Q: What does DFT-r2SCAN give for I substituting for Cl (next to 1 Mn) in Rb2MnCl4 (I4/mmm) (1 in 16)?
A: The substitution energy E_sub is 0.98 eV.

Task: estimate the DFT-r2SCAN result for Sr_Ca (site 1 of 3) in monoclinic Ca6Si2O (P21/c) (1 out of 24).
Answer: substitution energy E_sub 0.29 eV